DFT results

α-gallium(III) nitride, titanium interstitial, charge +1, spin 3/2, about C3v symmetry, nucleus: Ga with 4 N at 1.95 to 1.96 Å, 3.8 Å from the atom with the most spin, mean of 3 alike / HSE06 (remark: the ground state is unsure) / quadrupole coupling eQVzz/h of ⁶⁹Ga: -2.24 MHz / field-gradient asymmetry η: 0.77 / net spin on the atom (in its Voronoi cell): 0.009 electrons / net s spin on the atom (in its PAW sphere): 0.003 electrons / net p spin on the atom (in its PAW sphere): 0.003 electrons / net d spin on the atom (in its PAW sphere): 0.001 electrons